We ran GGA-PBEsol on LaAuO2 (No. 13) and found that its directional harmonic mean hole mass ⟨1/mh*⟩⁻¹ is 0.423 m_0, its modulus of rigidity (Hill average) is 32.17 GPa, its E_Hill is 87.99 GPa, its isotropic Poisson ratio (VRH) is 0.367 and its polycrystalline longitudinal sound velocity is 4.225 km s⁻¹.
When WCrPt2 (No. 65) is calculated with optB86b-vdW+SOC (remark: not the ground state), the net spin moment is 0.45 μB/atom.
We ran PET-OMAD-S (machine-learned potential) on cubic double perovskite strontium aluminum tantalate (+1% biaxial strain in the (110) plane) and found that its mean atomic volume is 11.9 Å³/atom.
We ran GGA-PBEsol on BaHfN2 (No. 129) (remark: doubtful) and found that its directional harmonic mean hole mass ⟨1/mh*⟩⁻¹ is 0.855 m_0.
When MnCo3Te2Se2 (No. 35) is calculated with SevenNet-l3i5 (machine-learned potential), the formation energy per atom is -0.17 eV/atom.
When C4H6Te4 (P21/c) is calculated with rVV10, the lowest Γ-point phonon frequency excluding acoustic modes (imaginary reported as negative) is 16.25 cm-1.
When Ta2VFe3 (No. 166) (spins parallel) is calculated with GGA-PBEsol, the cell parameter a is 4.864 Å, the c lattice constant is 11.32 Å, the ρ is 12.46 g/cm3 and the average nearest-neighbour interatomic distance is 2.480 Å.
When wolframite-type nickel(II) tungstate (+2% biaxial strain in the (010) plane) is calculated with r²SCAN, the longest O bond length in the first coordination shell is 2.116 Å and the εzz (z normal to the (010) plane) is -1.767 %.
When Y2CoCrO6 (No. 148) is calculated with HSE, the mean atomic volume is 10.4 Å³/atom.
When PuOs2Ge2 (I4/mmm) is calculated with rVV10+SOC, the net spin moment is 0.93 μB/atom.
When Ba2GaNbO6 (P4/mmm) (-0.8% uniaxial strain along [100]) is calculated with GGA-PBEsol, the mean atomic volume is 13.0 Å³/atom.
When CaMg2Au2 (No. 139) is calculated with PBEsol+U+SOC, the average DOS within approximately ±0.2 eV of the Fermi level is 0.423 states/eV per atom.